First-principles data

rhombohedral ordered In0.5Al0.5Sb (#160), (11-20)-oriented surface, 11.2 Å film | DFT-r2SCAN | electron affinity: 4.07 eV
monoclinic SrLaCuSe3 (#11), (010)-oriented surface, 4.1 Å film | DFT-r2SCAN | electron affinity: 2.86 eV
tetragonal K2HgGeSe4 (#121), (100)-oriented surface, 4.0 Å film | vdW-DF3-opt1 | electron affinity: 3.63 eV
tetragonal GaAl2AsSb2 (#119), (100)-oriented surface, 4.2 Å film | TASK | electron affinity: 3.12 eV